{"formula": "Cr4Ta5", "sg": "I4/mmm", "case": "(110) plane strained biaxially by -3%", "xc": "SevenNet-l3i5 (machine-learned potential)", "atomic volume [A^3/atom]": 15}
{"formula": "Y3Co3In", "sg": "Cmcm", "xc": "MACE-MPA-0 (machine-learned potential)", "ΔE_f [eV per atom]": -0.3}
{"formula": "Mg5Se3Te3Zn", "sg": "P3m1", "xc": "HLE17", "computed band-gap energy [eV]": 2.5}
{"formula": "GaSe2Te2TlZn", "sg": "C2", "xc": "DFT-PBEsol", "remark": "without LO-TO splitting", "highest Γ-point phonon frequency [cm^-1]": 236}
{"formula": "InMnVCl6", "sg": "P312", "xc": "DFT-PBEsol", "mass per unit volume [g/cm³]": 3.147, "average nearest-neighbor distance [angstrom]": 2.463, "unit-cell parameter a [angstrom]": 6.320, "lattice constant c [angstrom]": 6.612, "Cl-site bond length averaged over the 2 nearest neighbours [angstrom]": 2.429}
{"formula": "Ag2BiCl6K", "sg": "R-3", "xc": "hybrid DFT (HSE06)", "computed smallest direct gap [eV]": 4.386}
{"formula": "AsBN4Si", "sg": "R3", "xc": "PET-OMat-S (machine-learned potential)", "second-order elastic constant C44 [GPa]": 33.56, "ν (Hill average)": 0.316, "polycrystalline longitudinal elastic wave velocity v_l [km/s]": 9.593, "speed of sound (shear waves, polycrystal) [km/s]": 4.980, "Debye temperature derived from elastic moduli [K]": 701.3}
{"formula": "Mg3Al2S6", "sg": "R3", "case": "on the lattice of Mg3Al2Se6", "xc": "hybrid DFT (HSE06)", "average nearest-neighbor distance [angstrom]": 2.342, "d_avg (S site to first-shell neighbours) [angstrom]": 2.450}
{"formula": "Cu2PbTe4Zn", "sg": "Aem2", "xc": "MACE-MPA-0 (machine-learned potential)", "atomic volume [A^3/atom]": 31}
{"formula": "ordered Ti0.75Zr0.25S2", "sg": "R-3m", "xc": "r2SCAN+D3(BJ)", "computed band-gap energy [eV]": 0.3}
{"formula": "ordered ReSi0.5Ge0.5", "sg": "P21", "xc": "DFT (r2SCAN)", "atomic volume [A^3/atom]": 14}
{"formula": "VWO5", "sg": "C2/c", "xc": "DFT (r2SCAN)", "V-site bond length averaged over the 5 nearest neighbours [angstrom]": 2.054}